Compound, Case, Theory, Remark, "Al 2p CEBE (zero at E_F, scale calibrated to one measured line) [eV]"
a-Al2O3 between two TaN(001) contacts, Al atom (bonded to 5 O at 1.84 to 2.15 Å and 1 N at 2.00 Å; 1.9 Å into the amorphous Al2O3 from the electrode's outer plane) in a stack, r2SCAN ΔSCF, "atoms' shifts narrowly missed their lab check; one small model of the interface; the stack has a lower, rebuilt form; the oxide's binding energies are probably too high", 75.26
sandwich of non-crystalline Al2O3 between tungsten (110) slabs enriched in oxygen by 6.2 atoms per nm², Al atom (bonded to 3 O at 1.73 to 1.78 Å and 1 N at 1.84 Å; bonded to the added N; 3.0 Å into the amorphous Al2O3 from the electrode's outer plane) at N on O's site (1.2 Å outside the electrode's outer plane) in a stack, LAK ΔSCF on r2SCAN geometries, "atoms' shifts narrowly missed their lab check; one small model of the interface; the stack has a lower, rebuilt form; the oxide's binding energies are probably too high", 74.36